With optB88-vdW//rev-vdW-DF2, we obtain for the reaction Ru(acac)2(CO)2(g) + 1/2 Si2H6(g) → Ru(s) + SiH3OC(CH3)(CHC(CH3)(O))(g) + 7/2 CHCOH(g) + 1/4 O2(g) (acac: acetylacetonate) (remark: this method missed its lab check, putting depositions too far uphill) a reaction energy from total electronic energies of 11.35 eV, a reaction free energy at 200 °C with each gas at 1 bar of 8.23 eV, a reaction free energy at 300 °C with each gas at 1 bar of 7.65 eV and a reaction free energy at 400 °C with each gas at 1 bar of 7.07 eV.